Compound & Space group & Case & Method & Ionization energy [eV] & lab value \\
\hline
TlYSe$_{2}$ & R$\bar{3}$m, No. 166 & (0001) slab & r2SCAN+rVV10 & 4.22 & - \\
LiSbO$_{3}$ & R3c, No. 161 & (11$\bar{2}$0) slab & DFT-r2SCAN & 7.56 & - \\
monoclinic double perovskite Sr$_{2}$YNbO$_{6}$ & - & (111) slab & DFT-r2SCAN & 5.80 & - \\
BiVO$_{4}$ & Pbcn, No. 60 & (010) slab & r2SCAN+rVV10 & 7.66 & - \\
CuZn3InS5 & C2221 & (101) surface & DFT-r2SCAN & 5.41 & - \\
Na$_{2}$H$_{4}$Te$_{2}$O$_{7}$ & P$\bar{1}$, No. 2 & (010) slab & r2SCAN+rVV10 & 5.13 & - \\
Ag$_{3}$BO$_{3}$ & R$\bar{3}$c, No. 167 & (01$\bar{1}$2) slab & r2SCAN+rVV10 & 5.37 & - \\
Ge2SiSb3 & C2/m & (20-1) surface & r2SCAN+D4 & 4.79 & - \\
Li2CaGeO4 & I-42m & (001) surface & DFT-r2SCAN & 5.32 & - \\
YScO3 & Pnma & (121) surface & DFT-r2SCAN & 6.41 & - \\
AgCN & R3m, No. 160 & (11$\bar{2}$0) slab & r2SCAN+rVV10 & 6.26 & - \\
CsPO$_{2}$N$_{2}$H$_{4}$ & P4$_{3}$2$_{1}$2, No. 96 & (001) slab & DFT-r2SCAN & 5.71 & - \\
CsSrP & P4/nmm, No. 129 & (001) slab & DFT-r2SCAN & 1.88 & - \\
Tl2Cd5Se8 & I-4m2 & (100) surface & r2SCAN+rVV10 & 5.99 & - \\
FeIn$_{2}$S$_{4}$ & P$\bar{3}$m1, No. 164 & (0001) slab & r2SCAN+rVV10 & 4.83 & - \\
SiSe$_{2}$ & P$\bar{3}$m1, No. 164 & (0001) slab & r2SCAN+rVV10 & 5.95 & - \\
KSbS$_{2}$ & P2$_{1}$/c, No. 14 & (011) slab & r2SCAN+rVV10 & 4.65 & - \\
Cs$_{3}$AuGe$_{4}$ & Pmmn, No. 59 & (010) slab & DFT-r2SCAN & 1.07 & - \\
C5N4 & I-43m & (110) surface & DFT-r2SCAN & 10.21 & - \\
CuHg$_{2}$BS$_{4}$ & I$\bar{4}$, No. 82 & (100) slab & DFT-r2SCAN & 5.09 & - \\
argyrodite-type Ag$_{8}$SiS$_{6}$ & Pna2$_{1}$, No. 33 & (100) slab & DFT-r2SCAN & 5.50 & - \\
In$_{2}$TeSe$_{4}$ & C2/m, No. 12 & (20$\bar{1}$) slab & r2SCAN+rVV10 & 5.28 & - \\
Rb$_{2}$TeSe$_{4}$ & C2/m, No. 12 & (110) slab & r2SCAN+rVV10 & 3.80 & - \\
beta′-MoO$_{3}$ & - & (001) slab & r2SCAN+U & 7.99 & MoO3 (Pnma): ionisation energy = 9.5 eV \\